Computed values

1. a free-standing (100) film of 8 cation layers cut from polar orthorhombic (Pca21) Hf0.5Zr0.5O2, polar axis c, Hf and Zr in alternate planes, bare: r²SCAN+rVV10 (remark: not checked against measurements; the k-mesh can miss a band edge) electron affinity (from the bulk band edge, polarization's positive face) 3.27 eV, electron affinity (from the bulk band edge, polarization's negative face) 3.56 eV
2. free-standing (111) slab of polar orthorhombic (Pca21) ZrO2 with 3 cation layers, polar along c, each face carrying 4 H2O per 46 Å² cell, with 1 H⁺ fewer on the positive face and 1 more on the negative face: one-shot HSE06 on r²SCAN+rVV10 orbitals and geometries (remark: not checked against measurements; some molecules are loosely bound and turn easily; sensitive to the arrangement of H; the k-mesh can miss a band edge) electron affinity (from the bulk band edge, polarization's positive face) 1.26 eV, electron affinity (from the bulk band edge, polarization's negative face) 0.67 eV